We ran r2SCAN+rVV10 on KYIn$_{2}$Cl$_{6}$ (No. 146) (remark: doubtful: it relaxed to a cell whose proportions differ from the given one's by over 8%) and found that its cell volume per atom is 30.6 Å^3/atom.

When Cr$_{2}$Pt$_{3}$ (No. 139) is calculated with GGA-PBEsol, the cell volume per atom is 13.5 Å^3/atom.

When Co$_{2}$Zn$_{2}$Ge (No. 164) is calculated with SevenNet-0 (machine-learned potential) (remark: without LO-TO splitting), the highest Γ-point phonon frequency is 246 cm⁻¹.

We ran r²SCAN on Li3Tl2Br5 (C2/m) and found that its ΔE$_{f}$ is -1.52 eV per atom.

We ran optB88-vdW on SnPb$_{2}$CGe$_{2}$ (No. 119) and found that its DOS within ~0.2 eV of E$_{F}$ is 0.324 states/eV per atom.

When Nb3V2Cr (Cmmm) is calculated with HSE, the theoretical bandgap energy is 0.00 eV.

When orthorhombic RuB$_{2}$ is calculated with HISS (remark: without LO-TO splitting), the highest Γ-point phonon frequency is 878 cm⁻¹.

When TiVPd$_{2}$Si$_{4}$ (No. 123) is calculated with HSE (remark: without LO-TO splitting), the highest Γ-point phonon frequency is 361 cm⁻¹.